Formula, System, Method, Remark, Result
product state of O-H* + Mo(C6H6)2 → O-Mo(C6H6)(C6H6·H)* on amorphous Ta2O5 with 4.7 OH per nm², "reaction Mo(C6H6)(C6H6·H)* + H2 → Mo(C6H6·H)(H2)* + C6H6 (with the co-reactant's H-H bond parted), A = 1.27 nm², P = 10 Pa", transition-state theory on rev-vdW-DF2//r2SCAN+rVV10, "not checked against measurements; a lower path may exist; from a constrained structure, not a true saddle; one patch of a glass that a learned potential made; the slab has a lower form; with estimated vibrations", activation energy for reaction out of the adsorbed state from the Arrhenius equation at 250 °C 1.08 eV; log10 of the rate constant from the adsorbed state in s⁻¹ at 250 °C 1.1; log10 of the probability of reaction per gas-surface collision at 250 °C -11.6
bare (111) face of copper, "reaction [C2H2N3]* + Ru(tmm)(CO)3 → [C2H2N3]Ru(tmm)(CO)2* + CO (Ru(tmm)(CO)3 = tricarbonyl(trimethylenemethane)ruthenium) at a full inhibitor layer of 1,2,4-triazole (bound by triazole → C2H2N3* + ½ H2; 5.4 per nm²), less one molecule per cell,, cell footprint 1.48 nm²", optB88-vdW//r2SCAN+rVV10, not checked against measurements, "final-state energy with products adsorbed, relative to reactants at infinite separation 0.06 eV; reaction energy including product desorption, relative to the separated reactants 0.36 eV"
pristine TiN(100), "reaction Ru(chd)(CO)3 → Ru(chd)(CO)2* + CO* (Ru(chd)(CO)3 = tricarbonyl(1,3-cyclohexadiene)ruthenium) at a full inhibitor layer of 3-hexyne (bound by hexyne → C6H9* + ½ H2; 2.8 per nm²), less one molecule per cell,, cell footprint 1.78 nm²", rev-vdW-DF2//r2SCAN+rVV10, "not checked against measurements; from a constrained structure, not a true saddle", "ΔE‡ relative to the separated reactants 0.30 eV; reaction barrier from the adsorbed state 1.01 eV; increase in TS energy caused by the inhibitor, relative to the uninhibited surface, each at its best site 0.76 eV"
amorphous HfO2 with 6.7 OH per nm², "reaction OctSH → C8H17S* + H* (by S-H scission; OctSH = 1-octanethiol), 2.39 nm² cell", ωB97M-V//r2SCAN+rVV10, r2SCAN+rVV10 missed its lab check on barriers; one patch of a glass that a learned potential made, reaction barrier from the adsorbed state 0.56 eV; ΔE‡ relative to the separated reactants -1.09 eV
"hydroxylated hexagonal La2O3(0001), with 10.0 OH per nm²", "reaction O-H* + HfCp(NMe2)3 → O-Hf(C5H5)(NMe2)2* + HNMe2 (HfCp(NMe2)3 = (cyclopentadienyl)tris(dimethylamido)hafnium), 1.20 nm² cell, gas at 10 Pa", transition-state theory on rev-vdW-DF2//r2SCAN+rVV10, "this method missed its lab check on sticking probabilities; includes a rearrangement of the surface; the slab has a lower form; the surface has many forms, and lower ones may exist", activation energy for reaction out of the adsorbed state from the Arrhenius equation at 250 °C 0.19 eV; log10 of the rate constant from the adsorbed state in s⁻¹ at 250 °C 11.7
"non-crystalline RuO2 skin on Ru(0001) carrying 3.8 OH groups per nm² (native oxide of ruthenium, modelled)", "reaction [C4H9S]* + Hf(NMe2)4 → NMe2* + [C4H9S]Hf(NMe2)3 (Hf(NMe2)4 = tetrakis(dimethylamido)hafnium) at a full inhibitor layer of butanethiol (bound by BuSH + OH* → C4H9S* + H2O; 3.8 per nm²), less one molecule per cell,, A = 1.57 nm², P = 10 Pa", transition-state theory on optB88-vdW//r2SCAN+rVV10, "not checked against measurements; from a constrained structure, not a true saddle; its electronic state is in doubt; one patch of a glass that a learned potential made; the reference layer relaxed to a lower form; the separated products may be too high; the true top may be higher; with estimated vibrations", "log10(net TOF / s⁻¹) at 150 °C, without competing reactions -9.6; log10(net TOF / s⁻¹) at 250 °C, without competing reactions -6.4; log10(net TOF / s⁻¹) at 350 °C, without competing reactions -4.9"
bare (110) face of tungsten, "reaction Hf(OiPr)4 → C12H27HfO4* + H* (by C-H scission; Hf(OiPr)4 = tetraisopropoxohafnium) at a full inhibitor layer of aniline (bound by aniline → C6H6N* + ½ H2; 2.7 per nm²), cell footprint 1.48 nm²", rev-vdW-DF2//r2SCAN+rVV10, not checked against measurements, "ΔE‡ relative to the separated reactants 0.26 eV; reaction barrier from the adsorbed state 1.43 eV; increase in TS energy caused by the inhibitor, relative to the uninhibited surface, each at its best site 3.03 eV; final-state energy with products adsorbed, relative to reactants at infinite separation -0.62 eV"
amorphous WO3 with 4.1 OH per nm² (a model of tungsten's native oxide), "MoO2Cl2 adsorbed on a full inhibitor layer of butylphosphonic acid (bound by BuPO3H2 + OH* → PC4H10O3* + H2O; 1.4 per nm²), less one molecule per cell,, 1.46 nm² cell", rev-vdW-DF2//r2SCAN+rVV10, not checked against measurements; one patch of a glass that a learned potential made, non-dissociative adsorption energy (negative if bound) -0.70 eV
uncovered cubic TaN(100) in a distorted form, "MoCl5 adsorbed on a full inhibitor layer of butylphosphonic acid (bound by BuPO3H2 → PC4H10O3* + ½ H2; 5.2 per nm²), A = 1.54 nm², P = 10 Pa", transition-state theory on r2SCAN+rVV10, "not checked against measurements; each molecule is taken to wait as the bound ion; its electronic state is in doubt; the adsorbed precursor is ionized, so this holds only at about one per cell; the ideal slab's distortion is peculiar to this cell; with estimated vibrations", "log10 of the equilibrium fractional coverage by the intact molecule at 400 °C, ignoring reactions 0.0"
"native oxide of molybdenum, modeled as amorphous MoO3 with 4.1 OH per nm²", "reaction O-H* + MoO2Cl2 → O-MoO2Cl* + HCl at a full inhibitor layer of acetic acid (bound by AcOH + OH* → C2H3O2* + H2O; 4.1 per nm²), less one molecule per cell,, A = 1.46 nm², P = 10 Pa", transition-state theory on ωB97M-V//r2SCAN+rVV10, "not checked against measurements; a structure isn't fully relaxed; from a constrained structure, not a true saddle; one patch of a glass that a learned potential made; the reference layer relaxed to a lower form; with estimated vibrations", "log10(net TOF / s⁻¹) at 250 °C, without competing reactions 1.0; log10(net TOF / s⁻¹) at 400 °C, without competing reactions 0.5; log10(net TOF / s⁻¹) at 550 °C, without competing reactions 0.3"
bare Ru(0001), "reaction [C6H12BO2]* + Ru(tmm)(CO)3 → [C6H12BO2]Ru(tmm)(CO)2* + CO (Ru(tmm)(CO)3 = tricarbonyl(trimethylenemethane)ruthenium) at a full inhibitor layer of pinacolborane (bound by HBpin → BC6H12O2* + ½ H2; 2.5 per nm²), 1.57 nm² cell", rev-vdW-DF2//r2SCAN+rVV10, "not checked against measurements; a structure isn't fully relaxed; from a constrained structure, not a true saddle", ΔE‡ relative to the separated reactants 3.05 eV; reaction barrier from the adsorbed state 3.41 eV
amorphous SiO2 surface with an OH density of 4.1 nm⁻², "reaction O-H* + Ru(acac)3 → O-Ru(acac)2* + Hacac (Ru(acac)3 = tris(acetylacetonato)ruthenium) at a full inhibitor layer of acetic acid (bound by AcOH + OH* → C2H3O2* + H2O; 3.4 per nm²), less one molecule per cell,, A = 1.45 nm², P = 10 Pa", transition-state theory on HSE06-D3(BJ)//r2SCAN+rVV10, "not checked against measurements; crowded by its periodic images; from a constrained structure, not a true saddle; one patch of a glass that a learned potential made; the slab has a lower form; the top may be a constrained point on the way into the layer; with estimated vibrations", "log10(net TOF / s⁻¹) at 150 °C, without competing reactions -11.9; log10(net TOF / s⁻¹) at 250 °C, without competing reactions -10.6; log10(net TOF / s⁻¹) at 350 °C, without competing reactions -9.7"